Computed values

## Sc₃Si₂Zn₄ (P31m, no. 157), germanium atom occupying a silicon lattice site (Ge_Si), 1 out of 6
HSE06 hybrid DFT results
substitution energy E_sub: -0.1 eV

## MgCd5S6 (R3), Zn substituting for Cd (site 3 of 3), 1 in 20
PBEsol+D3(BJ) results
remark: doubtful: it includes the strain energy of another functional's geometry
substitution energy E_sub: -0.3 eV

## SrAuCuSi2 (I-4m2), Ni substituting for Cu, 1 in 5
rMS-RPBEl results
remark: doubtful: it includes the strain energy of another functional's geometry
substitution energy E_sub: -0.2 eV

## LaCu2Al3 (P6/mmm), Ag substituting for Cu, 1 in 18
r2SCAN-L results
remark: doubtful: it includes the strain energy of another functional's geometry
substitution energy E_sub: 0.4 eV

## CsF₄Mn (P4/n, no. 85), nickel atom occupying a manganese lattice site (Ni_Mn), 1 out of 4
r2SCAN+rVV10 results
substitution energy E_sub: 3.1 eV

## LuAlNb2O8 (P1), Ti substituting for Nb (6-fold site), 1 in 6
HSE06 hybrid DFT results
substitution energy E_sub: 1.7 eV

## CdS (Cm, no. 8), phosphorus atom occupying a sulfur lattice site (P_S) (site 4 of 6), 1 out of 24
DFT (PBEsol) results
substitution energy E_sub: 2.3 eV

## Ga3Al4N7 (C2/m), Pb substituting for Al (site 2 of 2), 1 in 16
PET-OMat-S (machine-learned potential) results
substitution energy E_sub: 7.2 eV

## Mg₃Sc₁₂Zr (P4/mmm, no. 123), cadmium atom occupying a scandium lattice site (Cd_Sc) (site 2 of 5), 1 out of 24
HSE06 hybrid DFT results
remark: doubtful: it includes the strain energy of another functional's geometry
substitution energy E_sub: 0.1 eV

## C54 Si₂Ti, erbium atom occupying a titanium lattice site (Er_Ti), 1 out of 12
SevenNet-l3i5 (machine-learned potential) results
substitution energy E_sub: 1.2 eV

## beta-Ge3N4 (P63/m), Te substituting for Ge, 1 in 12
HSE06 hybrid DFT results
substitution energy E_sub: 5.4 eV

## wurtzite-derived N₃PZn₂, arsenic atom occupying a phosphorus lattice site (As_P), 1 out of 6
HSE06 hybrid DFT results
substitution energy E_sub: 2.8 eV

## AlPt₂ (Pnma, no. 62), manganese atom occupying a platinum lattice site (Mn_Pt) (site 1 of 2), 1 out of 16
r2SCAN meta-GGA results
substitution energy E_sub: -0.1 eV

## AlNZr₃ (Cmcm, no. 63), titanium atom occupying a zirconium lattice site (Ti_Zr) (14-fold site), 1 out of 18
DFT (PBEsol) results
substitution energy E_sub: 0.4 eV

## β-HfS₃Sr, lead atom occupying a strontium lattice site (Pb_Sr), 1 out of 8
HSE06 hybrid DFT results
remark: doubtful: it includes the strain energy of another functional's geometry
substitution energy E_sub: 3.8 eV

## NbCl3I (C2/m), Se substituting for Cl (2-fold site), 1 in 18
r2SCAN+D3(BJ) results
remark: doubtful: it includes the strain energy of another functional's geometry
substitution energy E_sub: 2.0 eV

## C₈MoSi₇ (I4̄m2, no. 119), boron atom occupying a silicon lattice site (B_Si) (site 1 of 2), 1 out of 14
DFT (PBEsol) results
substitution energy E_sub: 0.8 eV

## CaGaRh₂Si (I4mm, no. 107), tin atom occupying a gallium lattice site (Sn_Ga), 1 out of 5
HSE06 hybrid DFT results
substitution energy E_sub: 0.4 eV

## B₂CdGeO₆ (R3̄, no. 148), beryllium atom occupying a boron lattice site (Be_B), 1 out of 8
r2SCAN meta-GGA results
substitution energy E_sub: 2.8 eV

## Al₃As₅Ga₃P (Pmm2, no. 25), zinc atom occupying a gallium lattice site (Zn_Ga) (next to 3 As and 1 P), 1 out of 6
SCAN results
remark: doubtful: it includes the strain energy of another functional's geometry
substitution energy E_sub: 0.9 eV

## D022 Al₃V, scandium atom occupying an aluminum lattice site (Sc_Al) (site 1 of 2), 1 out of 27
PET-OMAD-S (machine-learned potential) results
substitution energy E_sub: 0.4 eV

## Al₉BaPd₂ (P6/mmm, no. 191), nickel atom occupying a palladium lattice site (Ni_Pd), 1 out of 4
DFT-LDA results
remark: doubtful: it includes the strain energy of another functional's geometry
substitution energy E_sub: 0.0 eV

## S₃SeSnZr (P1, no. 1), indium atom occupying a tin lattice site (In_Sn) (5-fold site), 1 out of 4
r2SCAN meta-GGA results
remark: doubtful: it includes the strain energy of another functional's geometry
substitution energy E_sub: 0.3 eV

## chalcopyrite ZnGeAs2 (I-42d), Re substituting for Zn, 1 in 8
HSE06 hybrid DFT results
remark: doubtful: it includes the strain energy of another functional's geometry
substitution energy E_sub: 3.1 eV

## SbGaSe2Te, As substituting for Se (2-fold site) in a sheet, 1 in 8
DFT-LDA results
remark: doubtful: it includes the strain energy of another functional's geometry
substitution energy E_sub: 1.2 eV

## Al₅Ni₂Zr (I4/mmm, no. 139), titanium atom occupying a zirconium lattice site (Ti_Zr), 1 out of 5
DFT (PBEsol) results
substitution energy E_sub: 0.5 eV

## CdHg2ZnS4 (I-42m), Cu substituting for Zn, 1 in 4
DFT (PBEsol) results
substitution energy E_sub: 1.5 eV

## S₄Se₄TaW₃ (Pm, no. 6), antimony atom occupying a tungsten lattice site (Sb_W) (site 3 of 3), 1 out of 6
PET-OMAD-S (machine-learned potential) results
remark: doubtful: it includes the strain energy of another functional's geometry
substitution energy E_sub: 4.6 eV

## Al₂C₄Ta₅Zr (P3̄m1, no. 164), titanium atom occupying a tantalum lattice site (Ti_Ta) (site 3 of 3), 1 out of 20
SevenNet-l3i5 (machine-learned potential) results
substitution energy E_sub: -0.7 eV

## BaSe₃Si (C2/m, no. 12), gallium atom occupying a silicon lattice site (Ga_Si), 1 out of 8
DFT (PBEsol) results
substitution energy E_sub: 0.8 eV

## NbSi (P2₁3, no. 198), tantalum atom occupying a niobium lattice site (Ta_Nb), 1 out of 16
vdW-DF3-opt2 results
remark: doubtful: it includes the strain energy of another functional's geometry
substitution energy E_sub: 0.0 eV

## Ba2In5Ga3 (C222), Cd substituting for In (site 2 of 4), 1 in 15
PET-MAD-S 1.6 (machine-learned potential) results
substitution energy E_sub: 0.1 eV